Simulation summary

Formula, Symmetry, System, Method, Remark, Result, measured
Ti2MoN3, P-3m1, -, PET-MAD-S 1.6 (machine-learned potential), -, enthalpy of formation -1.4 eV/atom, -
BiSbS3, C2, biaxially strained by +1.2% in the (100) plane, PBE, -, electron effective mass 0.49 m_0, -
W2CoPt, Pmm2, -, r2SCAN, -, atomic volume 14 Å^3/atom, -
AuVO2, R-3m, "uniaxial strain ∥ [0001]: +2.25%, transverse dimensions constant", PBE+D3(BJ), -, magnetization M 0.3 μ_B/atom, -
K2TeBrF6, Fm-3m, -, optB88-vdW, -, atomic volume 23 Å^3/atom, -
TiMo, R-3m, -, LAK, -, enthalpy of formation 0.2 eV/atom, -
VPtS2Se2, C2/m, uniaxially strained by +1% along [001], PBE+D3(BJ), -, length of lattice vector a 11.98 Å; unit-cell edge length b 3.463 Å; c-axis length 6.188 Å; theoretical density 6.880 g/cm3; avg. NN distance rNN 2.421 Å; min. Pt–1NN distance 2.390 Å, -
CuCrO2, C2/m, -, mBJ, -, theoretical VBM–CBM gap 2.0 eV, CuCrO2 (R-3m): band gap 3.2 eV
ordered CuSe0.5Te0.5, P-6m2, uniaxially strained by +0.8% along [0001], PBE, -, atomic volume 19 Å^3/atom, -
Mg4Ta2S9, P-3c1, -, r2SCAN, -, harmonic average of the effective mass of holes over crystal directions 0.614 m_0, -
byströmite (MgSb2O6), -, -, PBEsol, doubtful, average electronic part of the relative permittivity 4.217; orientationally averaged refractive index in the long-wavelength limit 2.054, "refractive index 1.885 (bystromite, at 589 nm)"
NaCuF2, P4/mmm, -, LDA, -, enthalpy of formation -2.0 eV/atom, -